| crystal | space group | system | method | result |
|---|---|---|---|---|
| hexagonal PtNa2 | P63/mmc, No. 194 | (10-10) facet, slab thickness = 12.7 Å | PET-OMat-S (machine-learned potential) | γ_surf 0.46 J/m2 |
| 2H-MoSe2 | P63/mmc | neutral Mo vacancy, under +3.6% of biaxial strain in the (0001) plane, 24-atom cell, Mo-rich | rev-vdW-DF2 | defect formation enthalpy ΔHf 4.97 eV |